Simulation summary

Within rev-vdW-DF2, solid C9H18N3O6Sb (SMILES CN(C)C(=O)[O][Sb]([O]C(=O)N(C)C)[O]C(=O)N(C)C) (molecular solid crystallizing in P21/c, primitive cell containing 4 formula units) is found to have a density of 1.868 g/cm³ and a lattice constant along the unique axis of 14.121 Å. Within r2SCAN+rVV10, GaN (wurtzite), Y content 8.33% of cation sites ((0001) layer biaxially strained by -3%, one Ga$_{44}$Y$_4$N$_{48}$ quasirandom cell, no configurational averaging) is found to have a density of 6.266 g/cm³, an effective polar phonon frequency (perpendicular to c) of 567 cm-1 and an effective polar phonon frequency (along c) of 537 cm-1. Within PBEsol, amorphous solid Cu$_{65}$P$_{35}$ (melt-quench model) (remark: a learned potential made the glass) is found to have a density of 6.36 g/cm³. Within r2SCAN+rVV10, polar orthorhombic (Pca21) HfO2 with Ti on 6.25% of the cation sites ((001) film at 0% biaxial strain, one quasi-random Hf30Ti2O64 cell) is found to have a density of 10.235 g/cm³ and an effective polar phonon frequency of 301 cm-1. Within PBEsol, amorphous PdSi (melt-quenched) (remark: a learned potential made the glass) is found to have a density of 7.52 g/cm³ and a volume change from the Pnma crystal with as many atoms (uncertain by 0.5 points or more) of 2.2 %. Mg-Sn co-doped wurtzite AlN with 12.5% Mg and 12.5% Sn on the cation sites (σ = 0, single SQS configuration, Al$_{36}$Mg$_6$Sn$_6$N$_{48}$) was studied in r2SCAN+rVV10, where its density equals 3.875 g/cm³, its effective polar phonon frequency (perpendicular to c) equals 617 cm-1 and its effective polar phonon frequency (along c) equals 559 cm-1. Within RPBE on rescaled r2SCAN cells, amorphous Ir45Ta55 (without spin) (remark: not checked against measurements; a learned potential made the glass) is found to have a density of 17.83 g/cm³. Randomly located aluminum vacancy defects (V_Al) in Mo$_3$Al (space group Pm$\bar{3}$n) (concentration 12% on the aluminum sublattice, 3.1 per 100 sites overall) was studied in PBEsol, where its density equals 8.86 g/cm³ and its volume change from the perfect crystal with as many sites (uncertain by 0.5 points or more) equals -1.3 %. Pd$_{78}$Cu$_6$Si$_{16}$, amorphous phase (nonmagnetic calculation) was studied in RPBE on rescaled r2SCAN cells (remark: not checked against measurements; a learned potential made the glass), where its density equals 9.82 g/cm³. solid Hf(C7H7)(C5H4Me) (C7H7 has SMILES C1=CC=C[CH-]C=C1) (molecular crystal, P21/c symmetry, primitive-cell Z = 4, hypothetical structure with the Zr analogue as template) was studied in rev-vdW-DF2, where its density equals 2.227 g/cm³ and its lattice constant along the unique axis equals 8.129 Å. Randomly placed Al atoms on Mo sites in Mo (space group Im-3m) (3.0 per 100 lattice sites) was studied in PBEsol, where its density equals 10.3 g/cm³ and its volume change from the perfect crystal with as many sites (uncertain by 0.5 points or more) equals -0.2 %. Within r2SCAN+rVV10, Pca2₁ ZrO$_2$ with 3.12% Sr on cation sites, compensated by vacancies on 1.56% of O sites ((111) layer biaxially strained by 0%, one Zr$_{31}$SrO$_{63}$ quasirandom cell, no configurational averaging) is found to have a density of 5.962 g/cm³ and an effective polar phonon frequency of 301 cm-1.